| compound | symmetry | case | theory | remark | result |
|---|---|---|---|---|---|
| hcp ruthenium(10-10) slab | No. 194 | film thickness 14.1 Å | EAM (force field) | - | surface energy 2.9 J/m² |
| GeSi2N4 | Cc | neutral Si interstitial, 28-atom cell, from the pure elements | DFT-r2SCAN | doubtful: it includes the strain energy of another functional's geometry | energy of formation 7.6 eV |
| Sc2InAl2N5 | No. 160 | Zn_In, 1 out of 4 | DFT-PBEsol | - | length of lattice vector a 3.067 angstrom; length of lattice vector c 37.54 angstrom; avg. dopant–NN distance (6 neighbors) 2.258 angstrom; change in average atomic volume -1.129 % |
| cubic perovskite calcium stannate | No. 221 | Sr_Ca, 1 out of 8 | SevenNet-l3i5 (machine-learned potential) | - | energy of substitution -0.6 eV |